## amorphous InGaO_x (In/Ga = 2/1), O atom (neighbours In at 2.15 Å (which has 5 O), In at 2.21 Å (5 O), In at 2.22 Å (5 O), In at 2.38 Å (6 O); 2.33 Å from the defect) at an O vacancy (charge 0; the missing O was bonded to 2 In and 1 Ga; nearest metals Ga at 1.6 Å, In at 2.0 Å, In at 2.6 Å, In at 3.1 Å and In at 3.4 Å), 1 eV broadening, energy scale calibrated to ZnO's measured peak
r2SCAN with half a core hole results
remark: such values missed their lab check; a learned potential made the glass
onset of the O K-edge absorption (where the cross-section reaches 0.25 Mb): 531.20 eV
centroid of the O K-edge absorption (over 528 to 548 eV): 537.70 eV
peak energy of the O K-edge absorption (1st of 2 peaks): 533.2 eV
peak energy of the O K-edge absorption (2nd of 2 peaks): 538.8 eV